mTASK predicts that CoNi2Cu (I4/mmm) has a calculated band gap of 0.00 eV.
HSE06 predicts that TiMoAl4 (I-4m2) has a mean density of states in a window of roughly ±0.4 eV centred on EF of 0.350 states/eV per atom.